First-principles data

| formula | space group | case | method | remark | result |
|---|---|---|---|---|---|
| the reaction Ir(C2H4)2(Cp)* → Ir(cyclo[CCHCHCHCH])(C2H4)2* + H* on Ir(211) | - | - | rev-vdW-DF2 | this method missed its lab check; the barrier may be far too high, as the path may not begin at the reactant's lowest pose; it probably has a faster way to split | apparent activation barrier, referenced to the gas-phase reactant -3.82 eV |
| interstitially incorporated Ge in amorphous Si2N2O | - | q = +2, average of the lowest-energy sites of the cells | DFT-r2SCAN | this method missed its lab check; a learned potential made the glass; the guest binds to a flaw of the glass in some cells | distance between Ge and the closest atom 1.91 Å |
| protonolysis reaction Ti(CH3O)2Br2(g) + CH3OH(g) → Ti(CH3O)3Br(g) + HBr(g) | - | - | ωB97M-V//ωB97X-D3(BJ) | - | Eckart tunneling correction factor for the highest transition state at 100 °C 1; Eckart tunneling correction factor for the highest transition state at 200 °C 1; Eckart tunneling correction factor for the highest transition state at 300 °C 1; Eckart tunneling correction factor for the highest transition state at 400 °C 1 |
| the gas-phase ligand exchange ReCl5 + Al(CH3)3 → Re(CH3)Cl4 + Al(CH3)2Cl | - | - | ωB97X-D3(BJ) | - | ΔSr(T = 298 K, P = 1 bar) 19.9 J/(mol K); ZPE correction to ΔH_rxn 3.5 kJ/mol |
| amorphous InGaZnO4 (cooled at 3 K/ps) | - | Zn atom (bonded to 4 O; 2.48 Å from the defect) at interstitial H (charge -1; as a hydroxyl; nearest metals Ga at 2.3 Å, Zn at 2.4 Å, Zn at 2.5 Å, Zn at 2.6 Å and In at 2.6 Å) | DFT-r2SCAN | not checked against measurements; a learned potential made the glass; it may ionize in a larger cell; metals trap two of the electrons, and in HSE06 such forms are almost never as stable as charge +1; without the cell's charged background, about 0.2 eV higher per unit of positive charge; with the core hole its sign may differ | initial-state Zn 1s core-level shift (CLS) from the mean Zn binding energy in the defect-free film 0.15 eV; ΔEB(Zn 1s, initial state) with respect to the same site in the defect-free cell 0.20 eV |
| amorphous Al2O3 on amorphous InGaZn4O7 | - | O atom (bonded to 1 W at 1.81 Å and 1 Zn at 1.98 Å with an angle of 145°; bonded to the added W; 1.4 Å into the amorphous InGaZn4O7 from the interface) at W on Zn's site with added H (charge +5; 1.9 Å into the amorphous InGaZn4O7 from the interface) in a stack | HSE06 ΔSCF | atoms' shifts narrowly missed their lab check; one small model of the interface; includes a wider rearrangement of the stack; an unsure alignment | defect-induced shift in the O 1s binding energy of the same atom 1.73 eV |
| H3PO4-mediated Si–N bond breaking with H3O⁺ participation in the Si(OH)F2-NHSiH3 cluster model of SiN_x in aqueous media | - | 3 extra explicit H2O, [preassociated etchant] = 1 M, associative mechanism | ωB97M-V/C-PCM//B3LYP-D4 | this method missed its lab check; the change with temperature is unreliable; ωB97M-V's Si-N barriers are far below those from measured etch rates | log10 of the per-bond transition state theory rate in s⁻¹ at 80 °C with 1 M preformed etchant complex 1.3; log10 of the per-bond transition state theory rate in s⁻¹ at 160 °C with 1 M preformed etchant complex 1.3 |
| one Sc_N substitutional defect at 4.3 Å depth under the TiN(100) surface | - | optimized geometry has Sc off its nominal site | rev-vdW-DF2 | - | vertical position of Sc above the clean surface's outermost atoms -3.52 Å; off-center displacement of Sc 1.02 Å; distance from the scandium atom to its nearest titanium neighbor 2.12 Å; distance from the scandium atom to its nearest nitrogen neighbor 2.21 Å; net Bader charge of Sc 0.61 e; maximum host-atom displacement Δr_max 0.64 Å |
| zinc replacing one silicon atom 0.5 Å beneath the C54-phase TiSi2(131) surface terminated by silicon and titanium | - | cell edges a₀ < b₀ < c₀ | rev-vdW-DF2 | this method missed its lab check on pure metals | energy to replace one silicon atom with zinc using the elemental solids as reservoirs 0.47 eV; impurity segregation energy, E(this site) − E(same site type 4.6 Å deep) -0.60 eV |
| amorphous In-Ga-Zn oxide (In:Ga:Zn = 5:1:6) | - | O atom (bonded to 2 In and 1 Zn; 3.64 Å from the defect) at an O vacancy (charge 0; the missing O was bonded to 3 In and 1 Zn; nearest metals Zn at 1.6 Å, In at 2.1 Å, In at 2.3 Å, In at 2.8 Å and In at 2.9 Å) | DFT-r2SCAN | such values missed their lab check; a learned potential made the glass | ¹⁷O quadrupole coupling constant (C_Q) 4.43 MHz; quadrupole asymmetry parameter η 0.37 |
| Br-adsorbed Rh(100) (θ = 13.9 Br/nm², initially adsorbate-free surface) | - | removal of one surface atom as Rh(g), 1.15 nm² slab cell | rev-vdW-DF2//r²SCAN+rVV10 | not checked against measurements; a rebuilt layer, which a real surface needn't reach; an upper bound; its electronic state is in doubt; r2SCAN+rVV10's magnetism here may be an artefact | removal energy at the easiest site found, with any ligands taken from the surface 5.88 eV |
| α-germanium | - | substitutional Nb (Nb_Ge), at the measured lattice, charge -1, spin 1, about Td symmetry, nucleus: Ge with 3 Ge at 2.44 Å and 1 Nb at 2.53 Å, 2.53 Å from the atom with the most spin, mean of 4 alike | PBEsol on HSE06 geometries | the isotropic part lacks core polarization | a_iso(⁷³Ge) 13.3 MHz; ⁷³Ge anisotropic hf coupling A_aniso (A∥ = A_iso + 2A_aniso) 0.34 MHz |
| (001)-oriented anatase TiO2 after surface hydroxylation (4.7 × 10¹⁴ terminal OH groups/cm²) | - | reacted acetone (turned into C3H7O2 (with OH from the slab, on Ti)), adsorbate coverage of 0.78 per nm² | r²SCAN on r²SCAN+rVV10 geometries | the real surface's full reconstruction is left out; other products may be lower | change in vacuum level on adsorption (after minus before) -0.32 eV |
| arsenic triselenide | C2/m | Pt-for-As substitution (Pt_As), 4i Wyckoff site, 6 Se neighbours, mean distance 2.68 Å | DD-RSH-CAM | this charge state isn't settled | nearest-neighbor Pt-Se distance (charge state +1) 2.47 Å; distance of the Pt atom from the lattice site, charge +1 0.18 Å; nearest-neighbor Pt-Se distance (charge state -3) 2.39 Å; distance of the Pt atom from the lattice site, charge -3 1.40 Å |
| single oxygen vacancy with 2 extra H near the amorphous HfO2/amorphous SiO2 heterointerface (model 2) | - | at a depth of 0.3 Å in amorphous HfO2 from interface 1 | DFT-HSE06 | one site in one model; not checked against measurements | EB (bound if positive) relative to 2 separate interstitial H atoms at 3.9 Å in a-SiO2, for EF = E_CBM(a-HfO2) -1.20 eV |
| the reaction AlH(CH3)2* → AlH(CH3)* + CH3* on Al-terminated Al3Ti(110) precovered with 10.0 Cl per nm² | - | 1.4 nm² cell | RPBE//rev-vdW-DF2 | the surface itself rearranges; the layer rearranges into a lower form than its reference; an adsorbed state may be short-lived; the layer has a lower arrangement that the search missed; may include a further rebuilding of the surface; only an estimate, as no saddle converged | reverse barrier referenced to the products adsorbed separately 0.40 eV |